GeO2-covered Ge(001), Ge dangling bond (backed by two Ge and one O) with added F (charge 0; 0.1 Å into the Ge from the interface; nearest its centre are F at 0.9 Å, Ge at 0.9 Å and O at 2.1 Å) in a stack
functional: PBEsol on HSE06 geometries
remark: atoms' shifts narrowly missed their lab check; one small model of the interface
initial-state Ge 2p binding energy shift due to the defect, for a single atom 0.9 Å from the defect centre: 0.30 eV
initial-state O 1s binding energy shift due to the defect, for a single atom 2.1 Å from the defect centre: 0.06 eV
initial-state Ge 2p binding energy shift due to the defect, for a single atom 2.8 Å from the defect centre: 0.09 eV
initial-state O 1s binding energy shift due to the defect, for a single atom 2.9 Å from the defect centre: -0.10 eV
initial-state O 1s binding energy shift due to the defect, for a single atom 3.0 Å from the defect centre: -0.18 eV
initial-state Ge 2p binding energy shift due to the defect, for a single atom 3.1 Å from the defect centre: 0.09 eV